DFT results

## AgRb$_{2}$Cl$_{7}$(100) slab (C2/m, no. 12), 10.0 Å slab
HSE06 results
electron affinity (EA): 5.03 eV

## HfCdF$_{6}$, (001)-oriented film, t ≈ 8 Å, outermost F atoms replaced with H
optPBE-vdW results
electron affinity (EA): 4.70 eV